formula & system & theory & Bader atomic charge of Co [e] & summed ligand Bader charge [e] & outward relaxation of the Co atom [Å] & shortest cobalt–surface bond length [Å] & remaining surface coordination of the Co atom, ligands excluded \\
\hline
(110) CoF₂ & top Co atom (originally bonded to 5 F) carrying 1 hfac (the surface has 1 F fewer), 1.25 nm² cell & r2SCAN+rVV10 & 1.54 & -0.79 & 0.08 & 1.99 & 5 \\